DFT results

InGaS2 in R3m, Sn substituting for Ga, 1 in 7 by PBE+D3(BJ) -> lattice constant a 3.776 Å, c 23.60 Å, mean dopant–neighbour distance over the 4 closest atoms 2.691 Å, change in average atomic volume 2.632 %
scandium indium nitride Sc$_{2}$InN$_{3}$ in P$\bar{3}$m1, #164, C incorporated on the N sublattice (next to 6 Sc), 1/12 substitution by DFT (PBEsol) -> lattice constant a 3.226 Å, c 7.804 Å, mean dopant–neighbour distance over the 6 closest atoms 2.278 Å, change in average atomic volume 0.950 %
WMoN2 in P3m1 by DFT (PBE) -> lattice constant a 2.936 Å, c 6.352 Å
rock-salt LiCl in Fm-3m by DFT (PBEsol) -> lattice constant a 5.064 Å, density 2.169 g cm⁻³, mean NN distance 2.532 Å, minimum distance between any two atoms 2.532 Å; vs observed: a = 5.14 Å (NaCl structure, 298 K), density 2.07 g/cm³ (theoretical density)